LiAsO3 in R3c | AFQMC on the volume (against r2SCAN) | AFQMC volume correction -1.5 %
cubic antiperovskite Ba3AsN | AFQMC on the volume (against r2SCAN) | AFQMC volume correction -0.2 %
NaCaIrH6 in F-43m | AFQMC on the volume (against r2SCAN) | AFQMC volume correction -0.8 %
elpasolite Rb2NaAlF6 in Fm-3m | AFQMC on the volume (against r2SCAN) | AFQMC volume correction -1.2 %
cubic K2LiAlF6 in Fm-3m | AFQMC on the volume (against r2SCAN) | AFQMC volume correction -0.2 %
hexagonal ZnTiO3 | AFQMC on the volume (against r2SCAN) | AFQMC volume correction 0.4 %